an isolated neutral Ru–W atom pair (lowest electronic state found, relative to the separate atoms) was studied in scalar-relativistic ωB97M-V (remark: not checked against measurements; lacks spin-orbit coupling, which matters here), where its interaction energy (1.8 Å apart) equals -2.044 eV and its interaction energy (2 Å apart) equals -3.353 eV. An O atom (neighbours Ga at 1.98 Å (which has 4 O), In at 2.13 Å (5 O), Zn at 2.16 Å (5 O), In at 2.20 Å (5 O); 2.27 Å from the defect) at an O vacancy (charge +2; the missing O was bonded to 1 In, 2 Ga and 1 Zn; nearest metals Ga at 2.3 Å, In at 2.4 Å, Ga at 2.5 Å, Ga at 2.8 Å and Zn at 2.9 Å) in InGaZnO4 in the amorphous phase (1 eV broadening, energy scale calibrated to ZnO's measured peak) was studied in r2SCAN with a full core hole (remark: not checked against measurements; a learned potential made the glass), where its peak cross-section of the O K-edge absorption (1st of 3 peaks) equals 1.16 Mb, its peak cross-section of the O K-edge absorption (2nd of 3 peaks) equals 0.58 Mb and its peak cross-section of the O K-edge absorption (3rd of 3 peaks) equals 0.52 Mb. Within PBEsol, a random distribution of nickel vacancies in Al3Ni2 (space group #164) (12.0 per 100 lattice sites, or 30% of the Ni sites) is found to have a root-mean-square displacement of the atoms from their lattice sites of 0.10 Å and a largest principal strain against the perfect crystal at equal volume (in any cell, uncertain by up to 2 points) of 0.3 %. Within B2GP-PLYP-D3(BJ)//ωB97X-D3(BJ), the gas-phase dissociative electron attachment e⁻ + Rh(C5Me5)(cod) → Rh(C5Me5)⁻ + cod (cod: 1,5-cyclooctadiene) (remark: not checked against measurements) is found to have a thermochemical threshold energy at 0 K of 3.88 eV.